Simulation summary

Compound	Symmetry	Functional	Colour CIELAB (L*)	Colour CIELAB (a*)	Colour CIELAB (b*)	Colour CIELAB (C*)
rhombohedral Ta<sub>3</sub>MgCa<sub>4</sub>N<sub>8</sub>	R-3m, No. 166	r2SCAN meta-GGA	55	-2	-8	8